Calculations on MoO2Cl* → MoO2* + Cl* on Mo(110) with harmonic transition-state theory on r2SCAN+rVV10//rev-vdW-DF2 (remark: the same calculation in rev-vdW-DF2 missed its lab check on barriers; the saddle is mainly another motion than the bond's breaking) yield a lg(k_fwd/s⁻¹) at 200 °C of 9.7, a lg(k_fwd/s⁻¹) at 300 °C of 10.2, a lg(k_fwd/s⁻¹) at 400 °C of 10.5 and a log10 of the reverse rate constant in s⁻¹ at 300 °C, per site at unit coverages of 6.4.
With harmonic transition-state theory on optB88-vdW//rev-vdW-DF2, we obtain for the reaction RuCp2* → Ru(Cp)* + (Cp)* on Ru(0001) precovered with 7.5 NH per nm² (1.59 nm² cell) (remark: the same calculation in rev-vdW-DF2 missed its lab check on clean surfaces' barriers; the barrier may be too high, as the path starts above the reactants' lowest state; DFT didn't follow the whole path; may be too fast, as any rise to the separated fragments isn't counted) a lg(k_fwd/s⁻¹) at 200 °C of -6.6, a lg(k_fwd/s⁻¹) at 300 °C of -3.3, a lg(k_fwd/s⁻¹) at 400 °C of -0.9 and a log10(reaction probability per collision from the gas) at 300 °C, site blocking by the layer ignored of -11.5.